YbCoIn<sub>2</sub> in Cmcm by DFT-r2SCAN (remark: doubtful) => electronic density of states near the Fermi level (within about 0.2 eV) 2.033 states/eV per atom